We ran r2SCAN on an O atom (bonded to 2 Ga and 1 Zn; 2.67 Å from the defect) at interstitial H (charge -1; as a hydroxyl; nearest metals Ga at 2.3 Å, Zn at 2.5 Å, Ga at 2.7 Å, Ga at 2.8 Å and Zn at 3.0 Å) in InGaZnO$_{4}$ (amorphous, low density, 4.75 g/cm³) (remark: such values missed their lab check; a learned potential made the glass; it may ionize in a larger cell; metals trap two of the electrons, and in HSE06 such forms are almost never as stable as charge +1; includes a lasting rearrangement of the glass) and found that its quadrupole coupling C_Q of ¹⁷O is 4.94 MHz and its field-gradient asymmetry η is 0.69.